wurtzstannite Cu2ZnSiSe4 by r2SCAN => volume per atom 21.1 A^3/atom
NbMoC (P4/nmm, #129), (0 0 1) surface by RPBE => adsorption energy of intact H2 (RPBE) -0.08 eV
Be2PoTe (P-4m2, #115) by HSE06 => volume per atom 23.6 A^3/atom
Ti2VN3 (C2/m, #12), (1 0 -1) surface by r2SCAN => surface energy σ 1.49 J m-2
Rb2CuAsSe4 (I-4, #82), (1 3 0) surface by r2SCAN (remark: perhaps lowered by a distortion) => surface energy σ 0.30 J m-2
MgB2C2 (Cmce, #64), (0 0 1) surface by PBEsol => surface energy σ 1.57 J m-2
Tl3NbS4 (Pnma) by HSE06 => theoretical band gap 2.91 eV [lab value: Tl3NbS4 (I-43m): band gap = 2.58 eV]
Ca3PtO6 (R-3, #148), (11-20) surface by r2SCAN => surface energy σ 1.05 J m-2
La2Rh2In (P4/mbm, #127), (0 0 1) surface by r2SCAN (remark: on (001), nearest to La and Rh) => E_FS(CH4 dissociation, adjacent fragments, r²SCAN) 0.44 eV
6H-BN (P63mc), C on N's site by the study of a defect (r²SCAN+rVV10, against HSE06's band edges, with one trapped carrier's self-interaction removed) => formation energy of the defect with the Fermi level at mid-gap, under growth conditions that favour it 0.25 eV
Na3C26(BH4)2 (P3) by r²SCAN+rVV10 => volume per atom 9.5 A^3/atom
HfNi4Cu (F-43m, #216) by r2SCAN => net transport spin polarization along the majority-spin direction 0.00 %, smallest principal plasma frequency 3.94 eV, maximum plasma frequency over all directions 3.94 eV, ρλ figure of merit 11.4 10⁻¹⁶ Ω m², product of bulk resistivity and mean free path along the most favourable axis 11.4 10⁻¹⁶ Ω m², ρλ along the worst axis 11.4 10⁻¹⁶ Ω m²